Simulation summary

HSE predicts that a (110) slab of MoPd$_2$ (Cmcm) (8.3 Å slab) has a calculated bandgap energy of 0.00 eV.
HSE predicts that a (001) thin film of Ba$_2$PdGa$_2$ (approximately 11 Å thick, indexed in the unit cell of the ordered structure) has a calculated bandgap energy of 0.00 eV.
PBEsol+DMFT gives a (100) slab of BaCrS$_2$ (P4/nmm) (11.4 Å slab) a calculated bandgap energy of 0.00 eV.
GAM predicts that a (001) slab of cadmium hexafluorozirconate (CdZrF$_6$) (Fm$\bar{3}$m) (16.9 Å slab) has a calculated bandgap energy of 5.72 eV.